Calculated properties

With DFT (r2SCAN), we obtain for a Ga atom (neighbours O at 1.84, 1.84 and 1.88 Å; nearest metal Zn at 3.04 Å; 1.84 Å from the defect) with the most spin in its sphere at an O vacancy holding one H (charge 0; as H on metal; the missing O was bonded to 1 Ga and 2 Zn; nearest metals Ga at 1.8 Å, Zn at 1.9 Å, Zn at 2.1 Å, Zn at 2.8 Å and Zn at 3.8 Å) in a-InGaZnO4 (low density, 5.24 g/cc) (remark: not checked against measurements; a learned potential made the glass; it may ionize in a larger cell; this method's Ga and In couplings were 30 to 70% too small in two measured radicals; the isotropic part lacks core polarization; this form is never the stable one in HSE06) a Fermi contact term of the ⁶⁹Ga nucleus of 1338 MHz, a smallest-magnitude principal value of the ⁶⁹Ga hyperfine tensor of 1290 MHz, a gallium-69 principal hyperfine parameter A of intermediate magnitude of 1293 MHz and a largest-magnitude principal value of the ⁶⁹Ga hyperfine tensor of 1430 MHz.